Calculated properties

[PBE+D3(BJ)] monoclinic ordered W0.5Mo0.5STe in Cm, #8, free-standing 2D crystal, 3 layers thick: mean distance to the nearest neighbour = 2.512 Å, height between the outermost atoms = 16.35 Å, mean spacing of the layers = 6.475 Å
[DFT (PBE)] tetragonal ordered Sr0.375Ca0.625 in I4/mmm, #139 (remark: doubtful: differences from other cells or methods may come from unequal k-meshes, smearings or other settings): shear modulus (Hill average) = 6.28 GPa, Young's modulus (Hill average) = 16.51 GPa, Poisson's ratio (Hill average) = 0.315, longitudinal speed of sound in a polycrystal = 3.360 km/s, transverse speed of sound in a polycrystal = 1.746 km/s, elastic Debye temperature = 161.6 K